Computed values

When HfZrO4 in I-4m2 (at 2.5 GPa) is calculated with DFT-r2SCAN (remark: without LO-TO splitting), the highest optical phonon frequency at Γ is 658 cm^-1.

We ran DFT-PBEsol on IrRbS2 in R-3m, No. 166 and found that its directional harmonic mean hole mass ⟨1/m_h*⟩⁻¹ is 0.803 m0, its isotropic shear modulus μ (Hill approximation) is 44.11 GPa, its Young's modulus (Voigt–Reuss–Hill average) is 111.2 GPa, its elastic constant C11 is 181.5 GPa and its elastic constant C12 is 53.19 GPa.

When ordered SnPbSTe0.5Se0.5 in Pm, No. 6 (uniaxially strained by -1.2% along [100]) is calculated with rVV10, the wavenumber of the lowest-lying optical phonon at the Brillouin zone centre (negative if imaginary) is 20.97 cm^-1.

When ordered BeSe0.25Te0.75 in P-4m2, No. 115 is calculated with PET-OMAD-S (machine-learned potential), the volume is 20.8 Å^3/atom.

We ran DFT-HSE06 on F6InSbV in P3, No. 143 (+2% (0001) biaxial strain) and found that its maximum local spin moment is 2.695 μB.

When NaLiSn2F6 in R3 is calculated with HISS+SOC (remark: doubtful), the calculated E_g is 5.52 eV.

When GeMoCSn in P-4m2 is calculated with DFT (LDA), the D(E) averaged from about 0.2 eV below to about 0.2 eV above E_F is 0.462 states/eV per atom.

When scheelite strontium tungstate (uniaxially strained by -1.5% along [110]) is calculated with DFT-r2SCAN, the volume is 14.6 Å^3/atom.

We ran DFT-PBEsol on MgPt2ScSr in I-4m2, No. 119 and found that its D(E) averaged from about 0.2 eV below to about 0.2 eV above E_F is 0.442 states/eV per atom, its isotropic shear modulus μ (Hill approximation) is 29.51 GPa, its Young's modulus (Voigt–Reuss–Hill average) is 79.14 GPa, its elastic constant C11 is 106.5 GPa, its elastic constant C12 is 62.27 GPa and its elastic constant C13 is 69.15 GPa.

When AgCuRhTa in F-43m, No. 216 (at the lattice parameters of TaRhCoCu) is calculated with WC, the D(E) averaged from about 0.2 eV below to about 0.2 eV above E_F is 0.853 states/eV per atom and the average Fermi velocity is 2.804 10⁵ m/s.

When Pt3Al in I4/mcm is calculated with LAK, the volume is 15.3 Å^3/atom.

We ran r2SCAN+D4 on S5SeZn6 in Pmm2, No. 25 and found that its calculated E_g is 2.39 eV.

When Na4GaI2Cl3 in Cm is calculated with PET-MAD-S 1.6 (machine-learned potential), the bulk modulus K is 20 GPa.

When AgRhS4Sn in Imma, No. 74 is calculated with DFT-r2SCAN, the wavenumber of the lowest-lying optical phonon at the Brillouin zone centre (negative if imaginary) is 74.81 cm^-1, the average κ_L at 300 K is 4.288 W/m-K and the Tr(κ_L)/3 at 300 K with zero isotopic mass variance is 4.326 W/m-K.

We ran DFT-r2SCAN on ordered Ba0.5Sr0.5ZnSi in P-3m1, No. 164 and found that its D(E) averaged from about 0.2 eV below to about 0.2 eV above E_F is 0.230 states/eV per atom.

We ran DFT (LDA) on AsBeRb in P-6m2, No. 187 and found that its formation energy from the elements is -0.39 eV/atom.